DFT results

Formula & Space group & System & Theory & Result \\
\hline
Pt2Au & I4/mmm & (110) surface, 4.0 Å film & r2SCAN+SOC & work function 5.63 eV \\
FeCo6Ni2 & C2/m & - & r2SCAN & density of states within about 0.4 eV of the Fermi level 0.837 states/eV per atom; spin polarisation near the Fermi level -67.86 %; largest spin moment on one atom 2.924 μB \\